DFT results

r²SCAN run on orthorhombic Mn5Fe (Cmmm), (010) surface plane, terminated by 2 Mn over MnFe finished: surface energy per unit area = 1.68 J/m^2
r2SCAN+rVV10 run on triclinic C8H12O4 (P-1), neutral point defect V_{H}, site 2i at 0.29 0.82 0.54, H-rich finished: formation energy E_f = 1.83 eV
HSE06 run on double perovskite Sr2GdRuO6, (001) surface plane, terminated by O over 2 Sr, from the bulk band edges finished: ionization energy = 4.61 eV
r2SCAN+rVV10 run on triclinic C10H12CdN4O4 (P-1), (01-1) surface plane, terminated by H over H (out of CONH), C, H, CO (out of C3O), O (out of CONH), H, Cd and N, from the bulk band edges finished: ionization energy = 5.90 eV
r2SCAN with HSE06 band edges run on monoclinic LuY3O6 (C2), point defect V_{O}, site 4c at 0.14 0.38 0.26 finished: zero-phonon line energy E_ZPL for capture of a hole by the defect with charge +1 = 3.00 eV, lattice reorganization energy λ (h⁺ capture, initial q = +1) = 0.93 eV, average phonon energy for hole capture in charge state +1 = 47 meV, S (Huang–Rhys, lower bound) for h⁺ capture at q = +1 = 19.7, classical barrier for nonradiative hole capture in charge state +1 = 1.15 eV, vertical emission energy for radiative hole capture by the +1 state = 2.07 eV
HSE06 run on Al(IO3)3 (P63), (11-20) surface, ending in O over IO, half a plane of O, O, 2 I, half a plane of O, O, O and O, from the bulk band edges finished: EA = 4.31 eV
r²SCAN run on cubic Sm3TlC (Pm-3m), (111) surface plane, terminated by C over Sm3Tl finished: vacuum work function = 3.02 eV
r²SCAN run on hexagonal V5P3 (P6_3/mcm), (10-12) surface plane, terminated by P over V finished: local magnetic moment of the topmost V atoms = 0.04 Bohr magnetons
r2SCAN with HSE06 band edges run on tetragonal Ca4GeP4 (P4_2/nmc), point defect H_{i}, in the growth that favours it most finished: E_form (E_F at midgap) = 0.63 eV
r2SCAN+rVV10 with HSE06 band edges run on cubic PbSe2 (Pa-3), point defect P_{Se}, in the growth that favours it most (remark: further charges may be stable) finished: defect formation energy ΔH_D,q (q = -3, E_F = E_V) = 1.59 eV
r²SCAN run on hexagonal Sc5Sn3Si (P6_3/mcm), (0001) surface plane, terminated by a half-occupied layer of Sc2Si over Sc3Sn3 finished: isotropic surface stress f (tensile positive) = 0.5 N/m
r2SCAN with HSE06 band edges run on monoclinic TlAlGeS3 (P2_1/m), point defect F_{S}, site 2e at 0.59 0.25 0.91, in the growth that favours it most finished: E_form (E_F at midgap) = 1.42 eV